First-principles data

formula & case & theory & shortest bond of B (at its best place at the wall) [Å] & Bader charge of B (at its best place at the wall) [e] & shortest bond of B (in its preferred domain) [Å] & Bader charge of B (in its preferred domain) [e] \\
\hline
B replacing Ga at the 180° (11$\bar{2}$0) DW in wurtzite-phase GaN & armchair IDB, q = 0, 114 Å² of boundary per defect & r2SCAN+rVV10 & 1.62 & 2.21 & 1.66 & 2.19 \\